{"formula": "La2TiPd3As4", "sg": "P-4m2", "xc": "r²SCAN", "4d-projected electron count per Pd site in the occupied bands": 9.2, "mean energy of the filled palladium 4d states measured from the Fermi level [eV]": -3.79, "4s-projected electron count per As site in the occupied bands": 1.6, "mean energy of the filled arsenic 4s states measured from the Fermi level [eV]": -11.70, "4p-projected electron count per As site in the occupied bands": 3.6, "mean energy of the filled arsenic 4p states measured from the Fermi level [eV]": -3.94}
{"formula": "tetragonal Ta5Nb4Ru", "sg": "P4/mmm, tetragonal", "xc": "r²SCAN", "computed electronic band gap [eV]": 0.0}
{"formula": "triclinic V(PO4)(OH)", "sg": "P-1, triclinic", "xc": "HSE06", "computed electronic band gap [eV]": 2.6}
{"formula": "tetragonal Cu3NiS4", "sg": "I-42m, tetragonal", "xc": "r²SCAN", "3d-projected electron count per Cu site in the occupied bands": 9.5, "mean energy of the filled copper 3d states measured from the Fermi level [eV]": -2.67, "3d-projected electron count per Ni site in the occupied bands": 8.5, "mean energy of the filled nickel 3d states measured from the Fermi level [eV]": -2.76, "3p-projected electron count per S site in the occupied bands": 4.8, "mean energy of the filled sulfur 3p states measured from the Fermi level [eV]": -3.77}